Computed values

| compound | symmetry | system | functional | result | experimental value |
|---|---|---|---|---|---|
| 1.1-µm-thick Al3GaAs4 layer doped at 1 × 10¹⁵ cm⁻³ | - | - | VASP (PBE) | reverse bias at breakdown 40.6 V; base-10 logarithm of the tunnel current density at breakdown -19.2 A/cm²; field at which the hole impact ionization coefficient reaches 10⁴ cm⁻¹ 0.408 MV/cm | - |
| BP, doped with 10^19.65 cm⁻³ Be, grown at 1100 °C with anion share 0.5 and 10^−1 bar of hydrogen, annealed at 700 °C | - | - | VASP (PBEsol with hybrid band edges) | log10 of the hole concentration in cm⁻³ 19.64; log10 of the compensating charge density in e/cm³ 17.46; log10 dopant solubility [cm^-3] 18.90; supersaturation (μ − μ_sat) 0.421 eV | - |
| tetragonal BaCu2S2 | I4/mmm, #139 | - | DFT-r2SCAN | E_f -1.12 eV atom⁻¹ | - |
| orthorhombic Na3BaH5 | Cmcm, #63 | - | DFT-r2SCAN | calculated electronic band gap 3.29 eV | - |
| trigonal BaBi2O6 | P-31m, #162 | - | DFT-HSE06 | calculated electronic band gap 2.63 eV | optical gap 1.93 eV (diffuse reflectance) |
| gate stack of HfN, 1.8 nm of HfO2 and 0.5 nm of interfacial SiO2 with 1 strontium atom(s) incorporated in the cap plane and 3 nitrogen atom(s) in the oxygen plane | - | - | Our DFT code (LDA) | threshold voltage (Vt) 0.723 V; log₁₀ J_g -5.54 A/cm²; effective work function of the gate electrode (Φ_m,eff) 4.92 eV; work of separation (WoS) 7.07 J/m2 | - |
| Sr4N2ICl | R-3m | S on Cl's site | r2SCAN+rVV10 | defect luminescence FWHM at 300 K 0.36 eV; Huang-Rhys factor of the defect 13.2 | - |
| trigonal CdInIO6 | P321, #150 | - | HSE06+D3 | E_f -0.94 eV atom⁻¹ | - |